DFT results

r2SCAN+rVV10 predicts that tetragonal (P42/nmc) HfO2 with Gd on 12.5% of the cation sites and compensating vacancies on 3.12% of the O sites (clamped to the polar phase's (001) plane at 0% biaxial strain, in its own lowest orientation, one quasi-random Hf28Gd4O62 cell) (remark: the tetragonal cell is distorted, and is tetragonal only on average) has a mass density ρ of 10.085 g cm⁻³ and an effective polar phonon frequency ω_eff of 250 1/cm.
r2SCAN+rVV10 gives tetragonal (P42/nmc) ZrO2 with Ca on 3.12% of the cation sites and compensating vacancies on 1.56% of the O sites (clamped to the polar phase's (001) plane at 0% biaxial strain, in its own lowest orientation, one quasi-random Zr31CaO63 cell) a mass density ρ of 5.924 g cm⁻³ and an effective polar phonon frequency ω_eff of 202 1/cm.
r2SCAN+rVV10 predicts that polar orthorhombic HfO₂ (space group Pca2_1) with 12.5% of the cations replaced by In and 12.5% by Nb (zero external stress, random alloy modelled by one Hf₂₄In₄Nb₄O₆₄ SQS) has a mass density ρ of 9.622 g cm⁻³ and an effective polar phonon frequency ω_eff of 301 1/cm.
rev-vdW-DF2 predicts that solid Sn(C7H5O2)2 (C7H5O2 has SMILES O=c1cccccc1[O-]) (crystal of discrete molecules packed in P-1, 2 f.u. in the primitive cell) has a ρ_calc of 1.901 g cm⁻³.
rev-vdW-DF2 gives solid Ni(C13H15)2 (C13H15 has SMILES CC(C)(C)[c-]1ccc2ccccc21) (crystal of discrete molecules packed in P-1, 2 f.u. in the primitive cell) (remark: the crystal's structure is less sure, from a coarse mesh) a ρ_calc of 1.333 g cm⁻³.
r2SCAN+rVV10 gives monoclinic Hf₀.₅Zr₀.₅O₂ (P21/c) alloyed with Ga and Ta at 6.25% and 6.25% of the metal sites, respectively (zero external stress, random alloy modelled by one Hf₁₄Zr₁₄Ga₂Ta₂O₆₄ SQS) a mass density ρ of 8.020 g cm⁻³ and an effective polar phonon frequency ω_eff of 341 1/cm.
r2SCAN+rVV10 predicts that the tetragonal (P42/nmc) phase of HfO₂ doped with Ca on 3.12% of cation sites, with 1.56% of the O sites vacant for charge compensation (coherent with the (111) plane of the polar phase at +2% biaxial strain, in its own most stable orientation, one SQS supercell (Hf₃₁CaO₆₃)) (remark: the tetragonal cell is distorted, and is tetragonal only on average) has a mass density ρ of 10.148 g cm⁻³ and an effective polar phonon frequency ω_eff of 243 1/cm.
DFT-PBEsol predicts that randomly distributed H interstitials in cubic CoSi (space group P2₁3, #198) (c = 12.0/100 per lattice site) has a ρ_calc of 6.65 g cm⁻³ and a volumetric strain with respect to the ideal crystal with an equal number of sites (error bar of at least 0.5 percentage points) of 3.2 %.
r2SCAN+rVV10 gives the tetragonal polymorph of HfO₂ (P42/nmc) (polar-phase (001) in-plane lattice, ε∥ = +1%, this phase in its lowest-energy epitaxial orientation) a mass density ρ of 10.389 g cm⁻³ and an effective polar phonon frequency ω_eff of 100 1/cm.
rev-vdW-DF2 predicts that solid Ta(C5H15N2Si)2(C7H7)(NtBu) (C5H15N2Si has SMILES CN(C)[N-][Si](C)(C)C, C7H7 has SMILES [CH2-]c1ccccc1) (crystal of discrete molecules packed in P21/c, 4 f.u. in the primitive cell) has a ρ_calc of 1.431 g cm⁻³ and a unique-axis lattice constant of 10.303 angstrom.
DFT-PBEsol predicts that the amorphous phase of TiAl (liquid-quenched) (remark: a learned potential made the glass) has a dens. of 3.79 g cm⁻³ and a volume change from the P4/mmm crystal with as many atoms (uncertain by 0.5 points or more) of 4 %.
r2SCAN+rVV10 gives wurtzite Al₀.₆₇Sc₀.₃₃N with 16.7% Ga on the cation sublattice ((0001) film, εxx = εyy = +3%, single SQS cell (Al₂₄Sc₁₆Ga₈N₄₈)) a mass density ρ of 3.775 g cm⁻³, an effective polar phonon frequency perpendicular to the c axis of 562 1/cm and a c-axis effective polar phonon wavenumber of 422 1/cm.